DFT results

Crystal & Symmetry & Method & Enthalpy of formation [eV atom⁻¹] \\
\hline
rhombohedral Si₁₃C₁₄P & R3 & DFT-r2SCAN & -0.24 \\
trigonal LiB₂C₂ & P-3m1 & optB86b-vdW & -0.04 \\
tetragonal CuZn₂GaS₄ & I-4 & r²SCAN+rVV10 & -0.84 \\
Y2O(TeO3)2 & P42/ncm & DFT-r2SCAN & -2.43 \\